With r2SCAN+rVV10, we obtain for cubic V3Ge(100) grown on cubic TiN(100) a work of separation of 2.67 J/m², a shortest film–substrate distance of 1.92 Å and a V_CPD of 0.770 eV.

With r2SCAN+rVV10, we obtain for fluorite-type NiSi2(110) grown on chalcopyrite AgAlTe2(101) (remark: this method failed a lab check: work of separation) a work of separation of 0.911 J/m².

With r2SCAN+rVV10, we obtain for rhombohedral LiPb(11-20) grown on hexagonal LaCu2(10-11) a work of separation of 1.41 J/m², a shortest film–substrate distance of 2.58 Å and a V_CPD of 0.651 eV.

Calculations on R-3m Ca2AsI(0001) on R-3m Bi2Te3(0001) with r2SCAN+rVV10 yield a work of separation of 0.158 J/m², a shortest film–substrate distance of 3.96 Å and an interface dipole of -0.175 eV.

Calculations on tetragonal W2B(101) grown on tetragonal TaO2(110) with r2SCAN+rVV10 yield a work of separation of 2.75 J/m², a shortest film–substrate distance of 2.12 Å and a V_CPD of 0.741 eV.

With r2SCAN+rVV10, we obtain for C2/m Pt3Si(11-1) on P-6m2 WC(10-11), fit 4 a work of separation of 4.42 J/m², a shortest film–substrate distance of 2.09 Å and a V_CPD of 1.06 eV.

With r2SCAN+rVV10, we obtain for bcc Mo(110) grown on cubic LaSn3(110) a work of separation of 2.71 J/m², a shortest film–substrate distance of 2.70 Å and a V_CPD of 0.304 eV.

With r2SCAN+rVV10, we obtain for hexagonal WSe2(0001) grown on hexagonal CdS(0001)A a work of separation of 0.365 J/m², a shortest film–substrate distance of 3.21 Å and an interface dipole of -0.383 eV.

With r2SCAN+rVV10, we obtain for cubic TiIr3(110) grown on rutile RuO2(100) a work of separation of 3.03 J/m², a shortest film–substrate distance of 1.87 Å and a V_CPD of -1.44 eV.

Calculations on hexagonal Pd2Si(11-21) grown on tetragonal FePt(101) with r2SCAN+rVV10 yield a work of separation of 3.34 J/m², a shortest film–substrate distance of 2.34 Å and a V_CPD of 0.277 eV.

With r2SCAN+rVV10, we obtain for Fm-3m KH(100) on P4mm BaTiO3(100) a work of separation of 1.83 J/m², a shortest film–substrate distance of 1.95 Å and an interface dipole of -2.50 eV.

With r2SCAN+rVV10, we obtain for cubic NiMnSb(110) grown on tetragonal CuAlSe2(101) (remark: this method failed a lab check: work of separation) a work of separation of 1.00 J/m².